Simulation summary

F4FeLi in Pnc2, No. 30 was studied in a study of an altermagnet's splitting in HSE06 (with r2SCAN+U's k-mesh correction), where its mean AM spin splitting at the HSE06 level equals 0.037 eV.
Within a study of an altermagnet's splitting in HSE06 (with r2SCAN's k-mesh correction), Mg4Ni3O8 in I4/mmm (remark: from a coarse k-mesh) is found to have a mean AM spin splitting at the HSE06 level of 0.069 eV.
K5CoO2S in P4/mmm was studied in a test of r2SCAN+rVV10's magnetic order (no splitting calculated), where its mean AM spin splitting at the HSE06 level equals 0.000 eV.
Cr2O5P in C2/c, No. 15 was studied in a study of an altermagnet's splitting in HSE06 (with r2SCAN+U's k-mesh correction), where its mean AM spin splitting at the HSE06 level equals 0.057 eV.
Within a study of an altermagnet's splitting in HSE06 (with r2SCAN+U's k-mesh correction), NaVO2 in Pnma (remark: from a coarse k-mesh) is found to have a mean AM spin splitting at the HSE06 level of 0.002 eV.
Within a test of r2SCAN+U's magnetic order (no splitting calculated), MnO4Pb in I41md, No. 109 is found to have a mean AM spin splitting at the HSE06 level of 0.000 eV.
Within a test of r2SCAN's magnetic order (no splitting calculated), F6KMnZn in Fddd, No. 70 is found to have a mean AM spin splitting at the HSE06 level of 0.000 eV.
La2Co2O5 in Pnma was studied in a study of an altermagnet's splitting in HSE06 (with r2SCAN+U's k-mesh correction) (remark: from a coarse k-mesh), where its mean AM spin splitting at the HSE06 level equals 0.013 eV.